clean Mo(110), reaction MoF6 → MoF4* + F* + F* at a full inhibitor layer of 3-hexyne (bound by hexyne → C6H9* + ½ H2; 3.3 per nm²), A = 1.54 nm², P = 10 Pa / transition-state theory on rev-vdW-DF2//r2SCAN+rVV10 (remark: not checked against measurements; from a constrained structure, not a true saddle; other bonds change too; the adsorbed precursor is ionized, so this holds only at about one per cell; the inhibitors move aside, over an unknown barrier; the product can fall back, so it assumes a further step that takes 1 s; the top is only an upper limit; the top may be a constrained point on the way into the layer; with estimated vibrations) / log10 of the site-normalized net reaction rate in s⁻¹ at 250 °C, with competing channels neglected -6.8 / log10 of the site-normalized net reaction rate in s⁻¹ at 400 °C, with competing channels neglected -8.0 / log10 of the site-normalized net reaction rate in s⁻¹ at 550 °C, with competing channels neglected -8.7